LAK on r²SCAN geometries predicts that an In atom (bonded to 4 O and 1 H; to 5 O without the defect; 1.97 Å from the defect) at an O vacancy holding one H (charge +1; as H on metal; the missing O was bonded to 2 In and 1 Ga; nearest metals Ga at 1.7 Å, In at 2.0 Å, In at 2.4 Å, Ga at 3.3 Å and Zn at 3.8 Å) in low-density amorphous structure of InGaZnO$_4$ at 4.75 grams per cubic centimetre (remark: such values missed their lab check, which had only other elements; a learned potential made the glass) has a quadrupole coupling C_Q of ¹¹⁵In of -93 MHz.